## ScSb3Se4Te2, isolated sheet, uniaxially strained in-plane by +3%, normal to a shortest lattice vector
DFT (r2SCAN) results
average electron effective mass: 0.21 m_e

## C12H12N2O2 [No. 2], external pressure of 3 GPa
r²SCAN+D3(BJ) results
average electron effective mass: 1.82 m_e

## CaAl2Te4 [No. 97], biaxially strained by +3% in the (110) plane
LMBJ results
average electron effective mass: 0.35 m_e

## Cs2InSb [P21/m], -0.5% uniaxial strain along [010]
hybrid DFT (HSE06) results
remark: doubtful
average electron effective mass: 0.60 m_e

## Pb7STe6 [No. 12]
DFT (r2SCAN) results
remark: doubtful
average electron effective mass: 0.22 m_e

## crystalline borazine (BNH2), external pressure of 2 GPa
HISS results
average electron effective mass: 1.25 m_e

## Mg2Pd2TeSeO12 [No. 5]
DFT-LDA results
average electron effective mass: 2.05 m_e

## ordered In0.75Al0.25P [No. 8]
DFT (PBEsol) results
average electron effective mass: 0.10 m_e

## ScInS2 [No. 194]
WC results
average electron effective mass: 0.41 m_e

## Pb4H8N2S2 [No. 15]
rVV10 results
average electron effective mass: 0.66 m_e

## Sr3ZnSb2O9 [No. 164]
DFT (r2SCAN) results
average electron effective mass: 0.23 m_e

## NbSeSH [No. 160], -4.5% uniaxial deformation along [11-20]
r²SCAN+D3(BJ) results
remark: doubtful
average electron effective mass: 0.68 m_e

## Cd4PbS3Te2 [No. 8], in the Cd4HgS3Te2 lattice
DFT (r2SCAN) results
average electron effective mass: 0.38 m_e

## PtN2 [Pa-3], -1.5% biaxial strain in the (111) plane
DFT-LDA results
remark: doubtful
average electron effective mass: 0.89 m_e

## Y4SiO8 [C2/m], at 3 GPa
DFT (PBEsol) results
average electron effective mass: 0.57 m_e

## N [No. 136]
rVV10 results
average electron effective mass: 1.28 m_e

## Ca4MgTe5 [No. 166]
SOGGA results
average electron effective mass: 0.37 m_e

## Sr10N4SeS3 [No. 1], biaxially strained by -3% in the (010) plane
AM05 results
average electron effective mass: 0.28 m_e

## Ba3As2S8 [No. 164], biaxially strained by -0.75% in the (0001) plane
BLYP results
average electron effective mass: 0.38 m_e

## CaK2Se2 [No. 164]
DFT (PBEsol) results
average electron effective mass: 0.25 m_e

## YCuSe2 [No. 12]
hybrid DFT (HSE06) results
remark: doubtful
average electron effective mass: 0.79 m_e

## La2Y3LuO9 [P3m1]
DFT (r2SCAN) results
average electron effective mass: 1.02 m_e

## B1 RbF, +2% uniaxial deformation along [001]
WC results
average electron effective mass: 0.47 m_e

## CsKSn2As2 [No. 156]
WC results
average electron effective mass: 0.24 m_e